Formula  Symmetry  Theory  Lattice constant a [Å]  Lattice constant c [Å]
SnNi2Sc2Te  #160  DFT-PBEsol  4.281  20.96